Computed values

## CsKP2Zn2 (P-3m1)
DFT (r2SCAN) results
CBM effective mass: 0.44 mₑ

## BeCd2HgMg2Se6 (Pm)
DFT (r2SCAN) results
CBM effective mass: 0.15 mₑ

## C8H6N2O2Se4 (P-1), keeping the C8H6N2O2S4 lattice
r2SCAN+D3(BJ) results
CBM effective mass: 0.54 mₑ

## FLa2NSe (C2/m)
DFT (PBEsol) results
CBM effective mass: 0.86 mₑ

## BaNiO3 (P63mc), +1% biaxial strain in the (10-10) plane
DFT (r2SCAN) results
remark: doubtful
CBM effective mass: 1.52 mₑ

## CHN5O3 (Cc), -1.6% uniaxial strain along [001]
r2SCAN+D3(BJ) results
remark: doubtful
CBM effective mass: 8.34 mₑ

## C4H3OsO4P (Cc), keeping the C4H3FeO4P lattice
DFT (PBEsol) results
CBM effective mass: 3.09 mₑ

## Al2Ga2Lu3N7 (R3m)
DFT (r2SCAN) results
CBM effective mass: 0.33 mₑ

## LuO3Sb (R3m)
optB88-vdW results
CBM effective mass: 0.69 mₑ

## Bi5S4SbTe5 (P3m1)
r2SCAN+D3(BJ) results
CBM effective mass: 0.20 mₑ

## O16SeSr2TeV4 (C2/m), at a pressure of 1.5 GPa
DFT (PBEsol) results
CBM effective mass: 1.16 mₑ

## hafnon (hafnium orthosilicate), uniaxial [001] strain of -1%
DFT (r2SCAN) results
remark: doubtful: two programs disagree under PBEsol
CBM effective mass: 3.16 mₑ

## BaLa2Nb2O9 (I4/mmm), uniaxial [100] strain of +0.5%
DFT (PBEsol) results
CBM effective mass: 0.42 mₑ

## Ag3Na2P2Rb (R-3m)
DFT (PBEsol) results
remark: doubtful
CBM effective mass: 0.27 mₑ

## In2N3Sc (P3m1)
DFT (LDA) results
CBM effective mass: 0.14 mₑ

## CdMgS4Zn2 (R3m), (0001)-plane biaxial strain: -0.75%
DFT (PBEsol) results
CBM effective mass: 0.17 mₑ

## BiLi6O8Ta (Fmm2), uniaxial [010] strain of -3%
DFT (r2SCAN) results
CBM effective mass: 1.12 mₑ

## As2BiCa4Mg2Sb (Cm), uniaxial [001] strain of +1%
DFT (r2SCAN) results
CBM effective mass: 0.34 mₑ

## NaSnF2Cl (P21/m)
hybrid DFT (HSE06) results
remark: doubtful
CBM effective mass: 0.73 mₑ

## HZO (P-4m2)
rev-vdW-DF2 results
CBM effective mass: 0.88 mₑ

## Cd4Se3Te (Cm), (100)-plane biaxial strain: -1.2%
DFT (r2SCAN) results
CBM effective mass: 0.09 mₑ

## ZnSiSbP (I212121)
hybrid DFT (HSE06) results
CBM effective mass: 0.21 mₑ

## AuBr3ClGa (P1)
PBEsol+D3 results
CBM effective mass: 0.48 mₑ

## Cu3AgCd2Si2S4Te4 (C2)
DFT (PBEsol) results
remark: doubtful: the gap is so narrow that the bands may be inverted
CBM effective mass: 0.13 mₑ